{"compound": "interstitial F at the coincidence interface of Al3Sc(111) with N-terminated TiN(111)", "system": "one solute atom per 0.87 nm², matched at 1:4 surface cells, rotated by 0°, TiN strained by -3.4% and -3.4%", "method": "RPBE", "remark": "the same calculation in r2SCAN missed its lab check; an idealized interface, with no sites tried inside the TiN; the fracture surfaces are metastable; the conductor would break within itself first", "Δ(2γ_int) per solute atom in the Rice-Wang model, solute on the TiN fracture surface (negative = embrittling) [eV]": -1.23}
{"compound": "Zn atom at the [1-100]-axis symmetric tilt grain boundary on the (11-21) plane of hcp Ru", "system": "0.84 nm² per solute atom", "method": "RPBE", "remark": "only its sign in r2SCAN was checked against measurements", "Rice-Wang change in cleavage work per impurity atom (negative when embrittling), impurity left in place on cleavage [eV]": -1.24}
{"compound": "S at the Σ11 (113)[1-10] symmetric tilt grain boundary of fcc Cu", "system": "0.85 nm² per solute atom", "method": "RPBE", "remark": "only its sign in r2SCAN was checked against measurements", "Rice-Wang ΔW_sep per solute, most favorable free-surface site on either side of the fracture (< 0 embrittling) [eV]": -1.95}
{"compound": "P occupying an Al site at the coincidence-site-lattice Σ7 (321)[-111] symmetric tilt boundary in CsCl-type NiAl", "system": "0.92 nm² per solute atom", "method": "DFT-r2SCAN", "remark": "not checked against measurements", "Rice-Wang change in cleavage work per impurity atom (negative when embrittling), impurity left in place on cleavage [eV]": -0.18, "ΔW_sep per unit area, no solute redistribution after cleavage [J/m²]": -0.03, "E_seg^FS (substitutional in bulk NiAl → as-cleaved surface site, negative = bound) [eV]": -1.20}
{"compound": "interstitial hydrogen at the (113)[1-10] Σ11 symmetric tilt grain boundary of fluorite CoSi2", "system": "0.94 nm² per solute atom", "method": "DFT-PBEsol", "remark": "not checked against measurements; the fracture surfaces are metastable", "Rice-Wang ΔW_sep per solute, most favorable free-surface site on either side of the fracture (< 0 embrittling) [eV]": -0.77}
{"compound": "H at the Ir Σ3 (112)[1-10] symmetric tilt GB (fcc)", "system": "0.72 nm² per solute atom", "method": "RPBE", "remark": "only its sign in r2SCAN was checked against measurements", "Rice-Wang ΔW_sep per solute, most favorable free-surface site on either side of the fracture (< 0 embrittling) [eV]": -1.12}
{"compound": "C substituting for Si at the coincidence interface of Si-terminated NiSi2(111) with Ti-terminated TiN(111)", "system": "solute coverage 1 atom per 0.88 nm², 7:12 coincidence cell, 10.9° rotation, TiN strained -2.8% and -2.8%", "method": "DFT-PBEsol", "remark": "the same calculation in r2SCAN missed its lab check; an idealized interface, with no sites tried inside the TiN; the conductor would break within itself first", "Δ(2γ_int) per solute atom in the Rice-Wang model, solute on the TiN fracture surface (negative = embrittling) [eV]": -0.55}
{"compound": "Cl segregated to the coincidence interface between Mo(110) and Si-terminated 3C-SiC(111)", "system": "solute coverage 1 atom per 0.84 nm², 6:5 coincidence cell, 19.5° rotation, SiC strained 2.3% and 0.2%", "method": "DFT-PBEsol", "remark": "the same calculation in r2SCAN missed its lab check; an idealized interface, with no sites tried inside the SiC; includes a transfer of charge that parted faces wouldn't have", "Δ(2γ_int) per solute atom in the Rice-Wang model, solute on the SiC fracture surface (negative = embrittling) [eV]": -3.87}
{"compound": "Co at the coincidence interface of Cu(001) with TiN(001)", "system": "one solute atom per 0.83 nm², matched at 13:9 surface cells, rotated by 33.7°, TiN strained by 1.5% and 1.5%", "method": "DFT-r2SCAN", "remark": "this method missed its lab check; an idealized interface, with no sites tried inside the TiN", "Δ(2γ_int) per solute atom in the Rice-Wang model, solute on the TiN fracture surface (negative = embrittling) [eV]": 2.43, "change in work of separation per unit area, solute on the TiN fracture surface [J/m²]": 0.47}
{"compound": "N impurity at the Ru(0001)/Ti(0001) CSL interface", "system": "solute coverage 1 atom per 1.01 nm², 16:13 coincidence cell, 13.9° rotation, Ti strained 2.2% and 2.2%", "method": "RPBE", "remark": "the same calculation in r2SCAN missed its lab check; an idealized interface, with no sites tried inside the Ti; the conductor would break within itself first", "solute-induced change in the work of separation per solute atom in the Rice-Wang model, solute on the Ru side after fracture (negative = embrittling) [eV]": 0.52}
{"compound": "Ru in the Mo Σ17 (530)[001] symmetric tilt GB (bcc)", "system": "0.87 nm² per solute atom", "method": "DFT-r2SCAN", "remark": "only its sign was checked against measurements", "Rice-Wang ΔW_sep per solute, most favorable free-surface site on either side of the fracture (< 0 embrittling) [eV]": 0.15, "solute-induced change in work of separation, with the solute at its most stable site on either fracture surface [J/m²]": 0.03}
{"compound": "Al3Sc(111)/WC-type TaN(0001) CSL heterointerface (Ta-terminated TaN) with interstitial F", "system": "solute coverage 1 atom per 0.87 nm², 1:4 coincidence cell, 0° rotation, TaN strained -1.6% and -1.6%", "method": "RPBE", "remark": "the same calculation in r2SCAN missed its lab check; an idealized interface, with no sites tried inside the TaN; the conductor would break within itself first", "Δ(2γ_int) per solute atom in the Rice-Wang model, solute on the TaN fracture surface (negative = embrittling) [eV]": -2.55}
{"compound": "Zn solute at the CSL-matched Cu(111)‖Ru(0001) interface", "system": "solute coverage 1 atom per 0.72 nm², 13:12 coincidence cell, 16.1° rotation, Ru strained -2.7% and -2.7%", "method": "DFT-r2SCAN", "remark": "this method missed its lab check; an idealized interface, with no sites tried inside the Ru; the conductor would break within itself first", "solute-induced change in the work of separation per solute atom in the Rice-Wang model, solute on the Cu side after fracture (negative = embrittling) [eV]": -0.10, "ΔW_sep (solute on the Cu fracture surface) [J/m²]": -0.02}
{"compound": "P substituting for Si at the coincidence interface of tetragonal MoSi2(110) with Si-terminated 3C-SiC(111)", "system": "one solute atom per 0.71 nm², matched at 4:9 surface cells, rotated by 0.1°, SiC strained by -2% and -2.3%", "method": "DFT-PBEsol", "remark": "the same calculation in r2SCAN missed its lab check; an idealized interface, with no sites tried inside the SiC; includes a transfer of charge that parted faces wouldn't have", "Δ(2γ_int) per solute atom in the Rice-Wang model, solute on the SiC fracture surface (negative = embrittling) [eV]": -0.61}
{"compound": "interstitial O at the coincidence interface of C54 TiSi2(001) with Ru(0001)", "system": "0.79 nm² of interface per impurity atom, 1:3 surface cell coincidence, in-plane misorientation 29.9°, Ru slab strained by 2% and 1.4%, a axis shortest and c axis longest", "method": "DFT-PBEsol", "remark": "the same calculation in r2SCAN missed its lab check; an idealized interface, with no sites tried inside the Ru; the conductor would break within itself first", "Δ(2γ_int) per solute atom in the Rice-Wang model, solute on the TiSi2 fracture surface (negative = embrittling) [eV]": -2.29}
{"compound": "Cl at the coincidence interface of Cu(111) with Si-terminated 3C-SiC(111)", "system": "one solute atom per 0.72 nm², matched at 13:9 surface cells, rotated by 13.9°, SiC strained by -1.4% and -1.4%", "method": "DFT-PBEsol", "remark": "the same calculation in r2SCAN missed its lab check; an idealized interface, with no sites tried inside the SiC; the conductor would break within itself first; includes a transfer of charge that parted faces wouldn't have", "Δ(2γ_int) per solute atom in the Rice-Wang model, solute on the SiC fracture surface (negative = embrittling) [eV]": -3.57}
{"compound": "Si at the Cu/TaN coincidence phase boundary, (111) plane of Cu against the Ta-terminated (0001) plane of WC-type TaN", "system": "solute coverage 1 atom per 0.66 nm², 4:3 coincidence cell, 30° rotation, TaN strained -0.6% and -0.6%", "method": "DFT-PBEsol", "remark": "the same calculation in r2SCAN missed its lab check; an idealized interface, with no sites tried inside the TaN; the conductor would break within itself first", "Δ(2γ_int) per solute atom in the Rice-Wang model, solute on the TaN fracture surface (negative = embrittling) [eV]": 0.35}
{"compound": "interfacial Al in the Ir(111)/Ti-TiN(111) coincidence interface (Ti-terminated TiN)", "system": "solute coverage 1 atom per 1.02 nm², 16:13 coincidence cell, 13.9° rotation, TiN strained 0.8% and 0.8%", "method": "DFT-r2SCAN", "remark": "this method missed its lab check; an idealized interface, with no sites tried inside the TiN; the conductor would break within itself first", "Δ(2γ_int) per solute atom in the Rice-Wang model, solute on the TiN fracture surface (negative = embrittling) [eV]": 1.73, "change in work of separation per unit area, solute on the TiN fracture surface [J/m²]": 0.27}
{"compound": "W at the Mo(110)/TiN(001) coincidence interface", "system": "solute coverage 1 atom per 0.84 nm², 12:10 coincidence cell, 26.2° rotation, TiN strained -1.9% and -4.1%", "method": "RPBE", "remark": "the same calculation in r2SCAN missed its lab check; an idealized interface, with no sites tried inside the TiN; the fracture surfaces are metastable", "Δ(2γ_int) per solute atom in the Rice-Wang model, solute on the TiN fracture surface (negative = embrittling) [eV]": 5.21}
{"compound": "interstitial N at the metastable form of the coincidence interface of C54 TiSi2(001) with N-terminated TiN(111)", "system": "a single solute atom per 1.38 nm², 7:19 in-plane cell ratio, misoriented by 4.2°, TiN strained -3.1%/-3.6%, shortest axis taken as a and longest as c", "method": "DFT-PBEsol", "remark": "the same calculation in r2SCAN missed its lab check; an idealized interface, with no sites tried inside the TiN; the clean interface may be only metastable; the fracture surfaces are metastable; the conductor would break within itself first", "Δ(2γ_int) per solute atom in the Rice-Wang model, solute on the TiN fracture surface (negative = embrittling) [eV]": 0.79}
{"compound": "Al3Sc (L12, Cu3Au structure type), Σ5 (210)[001] symmetric tilt GB, Cu on Sc site", "system": "1.12 nm² per solute atom", "method": "DFT-PBEsol", "remark": "not checked against measurements", "Rice-Wang change in cleavage work per impurity atom (negative when embrittling), impurity left in place on cleavage [eV]": 0.48}
{"compound": "substitutional Co on Al sites at the (101)[010] symmetric tilt grain boundary of θ-phase CuAl2", "system": "0.92 nm² per solute atom", "method": "DFT-r2SCAN", "remark": "not checked against measurements; a lower structure of the clean boundary exists", "Rice-Wang ΔW_sep per solute, most favorable free-surface site on either side of the fracture (< 0 embrittling) [eV]": 0.65, "solute-induced change in work of separation, with the solute at its most stable site on either fracture surface [J/m²]": 0.11, "FS segregation energy of the solute from a substitutional site in bulk CuAl2, minimum-energy site on either fracture surface (negative = bound) [eV]": -0.10}
{"compound": "interstitial hydrogen at the coincidence boundary between RuAl(110) and the Ti-terminated TiN(111) surface", "system": "solute coverage 1 atom per 1.64 nm², 13:21 coincidence cell, 11.3° rotation, TiN strained 1.7% and -1.2%", "method": "DFT-PBEsol", "remark": "the same calculation in r2SCAN missed its lab check; an idealized interface, with no sites tried inside the TiN; the conductor would break within itself first", "Δ(2γ_int) per solute atom in the Rice-Wang model, solute on the RuAl fracture surface (negative = embrittling) [eV]": -0.45}
{"compound": "interstitial C at the coincidence interface of NiAl(110) with two sheets of graphene", "system": "one solute atom per 1.04 nm², matched at 9:20 surface cells, rotated by 30°, graphene strained by 0.8% and -1.2%", "method": "RPBE+D4", "remark": "the same calculation in r2SCAN missed its lab check; an idealized interface, with no sites tried inside the graphene", "Rice-Wang strengthening energy η per solute atom (η < 0 for embrittlement, solute on the graphene side after separation) [eV]": 5.22}
{"compound": "Ni at the Rh/SiO2 coincidence phase boundary, (111) plane of Rh against the O-terminated (0001) plane of α-quartz SiO2", "system": "solute coverage 1 atom per 0.81 nm², 13:4 coincidence cell, 13.9° rotation, SiO2 strained -1.5% and -1.5%", "method": "DFT-PBEsol", "remark": "the same calculation in r2SCAN missed its lab check; an idealized interface, with no sites tried inside the SiO2; the fracture surfaces are metastable; the bare oxygen-rich face may have a lower form", "solute-induced change in the work of separation per solute atom in the Rice-Wang model, solute on the Rh side after fracture (negative = embrittling) [eV]": -0.58}
{"compound": "Cl substituting for Cu at the coincidence interface of Al-terminated θ-CuAl2(001) with Ti(0001)", "system": "solute coverage 1 atom per 1.08 nm², 3:15 coincidence cell, 15° rotation, Ti strained 0.1% and -3.6%", "method": "RPBE", "remark": "the same calculation in r2SCAN missed its lab check; an idealized interface, with no sites tried inside the Ti; the partner has distorted; the interface was relaxed in a higher electronic state; the conductor would break within itself first", "Δ(2γ_int) per solute atom in the Rice-Wang model, solute on the CuAl2 fracture surface (negative = embrittling) [eV]": -0.75}
{"compound": "Zr at the Mo/SiO2 coincidence phase boundary, (110) plane of Mo against the O-terminated (0001) plane of α-quartz SiO2", "system": "solute coverage 1 atom per 1.19 nm², 17:6 coincidence cell, 4.7° rotation, SiO2 strained -0.9% and -4.3%", "method": "RPBE", "remark": "the same calculation in r2SCAN missed its lab check; an idealized interface, with no sites tried inside the SiO2; the partner has distorted; the conductor would break within itself first; the fracture surfaces are metastable; the bare oxygen-rich face may have a lower form", "solute-induced change in the work of separation per solute atom in the Rice-Wang model, solute on the Mo side after fracture (negative = embrittling) [eV]": 0.71}
{"compound": "Zr at the coincidence interface between Ru(0001) and β-Si3N4(0001)", "system": "solute coverage 1 atom per 1.58 nm², 25:3 coincidence cell, 30° rotation, Si3N4 strained 2.6% and 2.6%", "method": "DFT-r2SCAN", "remark": "this method missed its lab check; an idealized interface, with no sites tried inside the Si3N4", "solute-induced change in the work of separation per solute atom in the Rice-Wang model, solute on the Ru side after fracture (negative = embrittling) [eV]": 0.86, "ΔW_sep (solute on the Ru fracture surface) [J/m²]": 0.09}
{"compound": "B at the coincidence interface of Ru(0001) with Al-terminated α-Al2O3(0001)", "system": "solute coverage 1 atom per 0.76 nm², 3:1 coincidence cell, 30° rotation, Al2O3 strained -1.6% and -1.6%", "method": "DFT-PBEsol", "remark": "the same calculation in r2SCAN missed its lab check; an idealized interface, with no sites tried inside the Al2O3; the cell's two interfaces act on each other across the thin layer; a lower structure may exist", "solute-induced change in the work of separation per solute atom in the Rice-Wang model, solute on the Ru side after fracture (negative = embrittling) [eV]": -0.64}
{"compound": "interstitial O at the Al3Sc(111)/Ru(0001) coincidence interface", "system": "solute coverage 1 atom per 0.87 nm², 3:13 coincidence cell, 16.1° rotation, Ru strained 2.7% and 2.7%", "method": "DFT-PBEsol", "remark": "the same calculation in r2SCAN missed its lab check; an idealized interface, with no sites tried inside the Ru; the conductor would break within itself first", "Δ(2γ_int) per solute atom in the Rice-Wang model, solute on the Al3Sc fracture surface (negative = embrittling) [eV]": -1.10}
{"compound": "H at the coincidence interface of Ir(111) with β-Si3N4(0001)", "system": "one solute atom per 1.60 nm², matched at 25:3 surface cells, rotated by 30°, Si3N4 strained by 3.2% and 3.2%", "method": "DFT-PBEsol", "remark": "the same calculation in r2SCAN missed its lab check; an idealized interface, with no sites tried inside the Si3N4", "solute-induced change in the work of separation per solute atom in the Rice-Wang model, solute on the Ir side after fracture (negative = embrittling) [eV]": -0.10}
{"compound": "Co solute at the CSL-matched Cu(111)‖Ti(0001) interface", "system": "solute coverage 1 atom per 0.66 nm², 4:3 coincidence cell, 30° rotation, Ti strained -0.6% and -0.6%", "method": "RPBE", "remark": "the same calculation in r2SCAN missed its lab check; an idealized interface, with no sites tried inside the Ti; the conductor would break within itself first", "solute-induced change in the work of separation per solute atom in the Rice-Wang model, solute on the Ti side after fracture (negative = embrittling) [eV]": -0.07}